Formula; Symmetry; measured; Method; Remark; Result
B3HfNb; Cmcm; -; r2SCAN; -; "surface energy of the most stable facet and termination in the B-rich limit 3.44 J m⁻²; electron work function for the energetically most favorable surface orientation and termination in the boron-rich limit 3.97 eV"
2H-MoTe2; P63/mmc; density = 7.7 g/cm³; r2SCAN+D4; -; "density ρ 7.51 g/cm^3; energy above the convex hull of competing phases -79 meV atom⁻¹"
ThRh4B4; P42/nmc; -; r2SCAN; -; bulk modulus K 249 GPa
Ba3S7U; Imm2; -; r2SCAN; -; ΔEf -1.89 eV atom⁻¹
Fe3GeRh4; P4/mmm; -; r2SCAN; -; ΔEf -0.31 eV atom⁻¹
ordered CuIn0.5Ga0.5Te2(101) surface; I-4; -; r2SCAN+rVV10; -; E_surf 0.53 J m⁻²
AlLiMg14O16; P4/mmm; -; r2SCAN; -; computed band gap Eg 5.85 eV
Co4Fe3Si(100) surface; I4/mmm; -; r2SCAN; -; E_surf 2.48 J m⁻²
Hg4In2MgTe8; I-4m2; -; r2SCAN+rVV10; -; "particle elongation (Gibbs–Wulff construction) 1; flatness of the equilibrium crystal shape 1.087; dominant facet family's share of the equilibrium crystal shape (ECS) area 45 %; weighted surface energy γ̄ (Wulff shape) 0.33 J m⁻²; formation energy of a 5-nanometer particle -0.283 eV atom⁻¹; sphericity Ψ of the equilibrium particle shape 0.91"
ThCr2Si2-type Ir2LaSi2; -; -; r2SCAN; -; mean formation energy of a set of vacancies 1.95 eV
Ge2Pt; Fm-3m; -; r2SCAN; -; formation energy E_f of the most favorable swap defect between two different elements 1.43 eV
Ba24GeNb15O64; R3m; -; r2SCAN; the magnetic order is undecided; magnetization M 0.01 Bohr magnetons per atom